Computed values

Q: What does HSE06 ΔSCF on r²SCAN+rVV10 geometries give for an In atom (bonded to Cl, and to 2 Si of the surface) of intact adsorbed InCl3 on bare Si(100), with buckled dimers (p(2×2)) (coverage 0.85 per nm²) (remark: its lab check passed, but had no case like this; partly dissociated, with a bond stretched by over 18%; its calibration, in a metal, may not carry over; at best metastable, as a reacted form is lower)?
A: The In 3d5/2 binding energy (referenced to the vacuum level of the adsorbate-free surface, calibrated to one measured line) is 449.54 eV.

Task: estimate the HSE06 result for a vacancy of O in HfZrO4 (space group Pc) (polar orthorhombic phase, Hf and Zr in alternate (001) planes, charge -1, spin 1/2, on the O site with 2 Hf and 2 Zr at a mean 2.19 Å, about C1 symmetry, nucleus: Zr with 6 O at 2.10 to 2.26 Å, 3.33 Å from the atom with the most spin) (remark: hardly checked against measurements for such a metal; much of the isotropic part may be the PAW potential's error; the isotropic part is numerically unsure by about 3 MHz; the orbital term is left out, and may be large; the isotropic part lacks core polarization).
Answer: ⁹¹Zr Fermi contact term A_iso 27.6 MHz

Q: What does PBEsol give for the band of the Hf-N stretch of N bonded to two C and Hf (mixed with the rock of CH3 bonded to C; rock of CH3 bonded to N; 2 modes per cell) at the reacting site after the step N-H* + Hf(NEtMe)4 → N-Hf(NEtMe)3* + HNEtMe on alpha-cristobalite SiO₂ (101) surface carrying 4.9 × 10¹⁴ NH₂/cm² (computational cell 1.6 nm² in area) (remark: one of several forms of this termination; the product may have lower forms)?
A: The mean length of the bonds involved in the stretch is 2.065 Å.

Q: What does r²SCAN give for an O atom (bonded to 4 Zn; 2.58 Å from the defect) at an O vacancy holding two H (charge 0; as two H on metals; the missing O was bonded to 2 In and 2 Zn; nearest metals Zn at 2.1 Å, Zn at 2.2 Å, In at 2.2 Å, In at 2.5 Å and Zn at 3.5 Å) in amorphous 1:1:2 indium-gallium-zinc oxide (remark: such values missed their lab check; a learned potential made the glass)?
A: The nuclear quadrupole coupling constant C_Q of ¹⁷O is -2.62 MHz and the η (EFG) is 0.39.

Q: What does transition-state theory on optB88-vdW//r²SCAN+rVV10 give for the reaction O-H* + MoO2Cl2 → O-MoO2Cl* + HCl at a full inhibitor layer of acetylacetone (enol) (bound by Hacac + OH* → C5H7O2* + H2O; 3.6 per nm²) on a-Al₂O₃ slab with 7.2 surface OH per nm² (surface cell area 1.11 nm², p = 10 Pa) (remark: not checked against measurements; one patch of a glass that a learned potential made; the slab has a lower form; with estimated vibrations)?
A: The activation energy for reaction out of the adsorbed state from the Arrhenius equation at 400 °C is 1.07 eV, the log10 of the surface reaction rate constant relative to the adsorbed state, k in s⁻¹, T = 400 °C is 4.1, the lg(k_rev/s⁻¹), T = 400 °C is 11.1, the Arrhenius activation energy of the gaseous product's desorption step, 400 °C is 0.36 eV, the lg(k_des/s⁻¹) for gaseous product desorption, T = 400 °C is 12.6 and the log10 of the reaction probability per impingement at T = 400 °C is -9.5.

Q: What does RPBE on rescaled rev-vdW-DF2 geometries give for Sn in place of one Ti atom 1.3 Å below the Al-terminated Al3Ti(110) surface (Sn relaxes off the site) (remark: the same calculation in rev-vdW-DF2 missed its lab check on pure metals)?
A: The energy change on replacing one titanium atom with tin (source: solid α-tin, sink: solid titanium) is 1.66 eV and the energy of the impurity at this site relative to the same kind of site 4.0 Å deep (negative means more stable here) is -0.65 eV.

Task: estimate the HSE06 on r²SCAN geometries result for an In atom (bonded to 6 O at 2.11 to 2.19 Å) in amorphous In-Zn oxide (In:Zn = 1:2) (defect-free, quenched sample 1) (remark: such values missed their lab check, which had only other elements; a learned potential made the glass; the sign means little, as η is near 1).
Answer: ¹¹⁵In quadrupolar coupling constant C_Q 50 MHz

Task: estimate the HSE06 ΔSCF on r²SCAN geometries result for an O atom (neighbours Ga at 1.96 Å (which has 5 O), In at 2.11 Å (6 O), In at 2.11 Å (6 O); 3.52 Å from the defect) at an O vacancy holding one H (charge -1; as H on metal; the missing O was bonded to 2 In and 1 Ga; nearest metals Ga at 1.5 Å, In at 2.0 Å, In at 2.4 Å, Ga at 3.0 Å and Ga at 3.4 Å) in amorphous indium gallium oxide with an atomic In:Ga ratio of 1:2 (remark: not checked against measurements; a learned potential made the glass; metals trap two of the electrons, and in HSE06 such forms are almost never as stable as charge +1; without the cell's charged background, about 0.2 eV higher per unit of positive charge).
Answer: O 1s core-level binding energy shift relative to the O average in the defect-free film -1.19 eV